Computed values

r²SCAN+SOC run on ZrMoN(100) (space group P4/nmm), d_slab = 6.4 Å finished: surface formation energy = 3.11 J/m2
HSE06 run on ZrAuCu (space group P-6m2), (11-20) surface, 8.9 Å film (remark: doubtful: it includes the strain energy of another functional's geometry) finished: surface formation energy = 1.89 J/m2
HSE06 run on CaPtH4(100) (space group Immm), d_slab = 3.9 Å finished: surface formation energy = 0.36 J/m2
r2SCAN run on SrRuNiO6(11-20) (space group P312), d_slab = 5.0 Å finished: surface formation energy = 0.65 J/m2
LDA run on Mg4In5Ga(001) (space group P-1), d_slab = 13.5 Å (remark: doubtful: it includes the strain energy of another functional's geometry) finished: surface formation energy = 0.72 J/m2
PET-OMat-S (machine-learned potential) run on Cu2RhSe4(001) (space group P2/m), d_slab = 11.4 Å finished: surface formation energy = 0.43 J/m2
r2SCAN run on PdAu2(10-11) (space group R-3m), d_slab = 13.5 Å finished: surface formation energy = 1.35 J/m2
HSE06 run on Au3Sb2 (space group P-3m1), (10-11) surface, 9.5 Å film (remark: doubtful: it includes the strain energy of another functional's geometry) finished: surface formation energy = 0.29 J/m2
GAM run on RbScTe2 (space group P63/mmc), (11-20) surface, 6.4 Å film (remark: doubtful: it includes the strain energy of another functional's geometry) finished: surface formation energy = 0.26 J/m2
PBEsol run on V3SiC (space group Cmcm), (110) surface, 8.6 Å film finished: surface formation energy = 3.26 J/m2
MACE-MPA-0 (machine-learned potential) run on MgRh2Si(110) (space group Fm-3m), d_slab = 6.3 Å finished: surface formation energy = 1.39 J/m2
HSE06 run on cadmium(II) telluride(001) (space group Pnma), d_slab = 15.3 Å finished: surface formation energy = 0.10 J/m2
AM05 run on AgZnGaTe3(010) (space group Cm), d_slab = 6.5 Å (remark: doubtful: it includes the strain energy of another functional's geometry) finished: surface formation energy = 0.29 J/m2
PBEsol run on La2NiCuO6 (space group R-3), (11-20) surface, 5.4 Å film finished: surface formation energy = 1.07 J/m2
HSE12 run on TlCdCrCl6(11-20) (space group P312), d_slab = 13.0 Å (remark: doubtful: it includes the strain energy of another functional's geometry) finished: surface formation energy = 0.21 J/m2
r²SCAN+SOC run on TaW5 (space group C2/m), (100) surface, 19.0 Å film (remark: doubtful: it includes the strain energy of another functional's geometry) finished: surface formation energy = 4.35 J/m2
LDA run on In4GaAs4Sb(010) (space group Cm), d_slab = 6.5 Å (remark: doubtful: it includes the strain energy of another functional's geometry) finished: surface formation energy = 0.67 J/m2
r²SCAN+rVV10 run on YTaN2O(110) (space group Pnma), d_slab = 9.2 Å (remark: doubtful: it includes the strain energy of another functional's geometry) finished: surface formation energy = 2.24 J/m2
r2SCAN run on Y2PtSi(001) (space group P21/m), d_slab = 21.9 Å finished: surface formation energy = 1.31 J/m2
r²SCAN+SOC run on Sr2CaGa2Ge2(010) (space group Immm), d_slab = 11.6 Å (remark: doubtful: it includes the strain energy of another functional's geometry) finished: surface formation energy = 0.95 J/m2
mBEEF run on Al5P2Sb3 (space group I-4m2), (100) surface, 4.2 Å film (remark: doubtful: it includes the strain energy of another functional's geometry) finished: surface formation energy = 0.57 J/m2
vdW-DF3-opt1 run on Sr3CaZn2(110) (space group P4/mmm), d_slab = 10.9 Å (remark: doubtful: it includes the strain energy of another functional's geometry) finished: surface formation energy = 0.58 J/m2
r2SCAN run on BaCa2Mg (space group P4mm), (110) surface, 11.6 Å film finished: surface formation energy = 0.46 J/m2
PBEsol run on Ru2IrCo4 (space group R3m), (11-20) surface, 3.9 Å film finished: surface formation energy = 2.97 J/m2